Computed values

ωB97M-V//r2SCAN+rVV10 run on LaCl3(s) [P63/m], etch reaction LaCl3(s) + H2O(g) → LaCl2(OH)(g) + HCl(g) (remark: only r2SCAN+rVV10 has a lab check's verdict) finished: overall reaction energy per atom removed = 4.28 eV
harmonic transition-state theory on r2SCAN+rVV10//rev-vdW-DF2 run on decomposition of SiHCl3* to SiHCl2* + Cl* on the Ni/Si termination of NiSi(111) in the presence of preadsorbed nickel (7.8 atoms/nm²), surface cell area 1.16 nm² (remark: the same calculation in rev-vdW-DF2 missed its lab check on clean surfaces' barriers; only an estimate, as no saddle converged) finished: log10 of the reaction probability per collision from the gas (300 °C) = 0.0
r2SCAN+rVV10 run on adsorbate-free TiN(100), reaction CCTBA → CO* + C11H10Co2O5* (dissociative adsorption), 1.16 nm² surface cell (remark: not checked against measurements; a bond of the adsorbed molecule has already changed) finished: adsorption energy before reaction (negative if bound) = -2.86 eV
PW6B95-D3(BJ)//ωB97X-D3(BJ) run on gas-phase abstraction Rh(EtCp)(chd) + H → Rh(cyclo[CH2CHCHCHCHCH])(EtCp) + H2, chd: 1,3-cyclohexadiene (remark: the same calculation in ωB97M-V missed its lab check on transition metals' reaction enthalpies) finished: reaction enthalpy at 298 K = -99.2 kJ/mol
HSE06 ΔSCF on r2SCAN+rVV10 geometries run on hydroxyl-terminated monoclinic HfO2 (-111) (terminal OH: 2.3 nm⁻², bridging OH: 2.3 nm⁻², H2O: 2.3 nm⁻²), surface Hf atom (bonded to 6 O, and to O of the adsorbate; 2.0 Å below the adsorbate-free surface's top heavy atom) beside intact adsorbed EtOH, surface concentration Γ = 0.76 nm⁻² (remark: its lab check passed, but had no case like this; less sure for a transition metal in a compound) finished: core-level Hf 4f7/2 binding-energy shift (relative to the substrate's own line) = 0.29 eV
r2SCAN run on 4H-SiC (P63mc) with a substitutional Cd concentration of 1.3×10²¹/cm³ (2.78% of Si lattice sites), neutral dopant array, 4 C nearest neighbours, h site, unrelaxed cell (undoped r2SCAN lattice), site symmetry 3m (remark: not checked against measurements; another form is close in energy, and other methods may prefer it) finished: mean linear lattice strain if the cell were freed = 0.465 %, lattice strain along c if the cell were freed = 0.513 %, lattice strain perpendicular to c if the cell were freed = 0.442 %, linear lattice strain per dopant density = 3.46 Å³, calculated change in the band gap from the dopants' lattice strain alone = -0.003 eV
rev-vdW-DF2 run on CH2CH2OH adsorbed on Rh(111) with an F precoverage of 9.9 nm⁻², surface cell area 1.01 nm² finished: net Bader charge on the adsorbate = 0.26 e, work function change on adsorption = -0.91 eV, highest harmonic wavenumber of the adsorbate = 3031 cm-1
r2SCAN run on Mg-substituted BP (F-43m, 1.56% Mg occupancy on the B site, 6.7×10²⁰ cm⁻³), periodic neutral impurities, r2SCAN lattice of the undoped host, spin-orbit coupling neglected (remark: not checked against measurements) finished: calculated band gap of the undoped host = 1.411 eV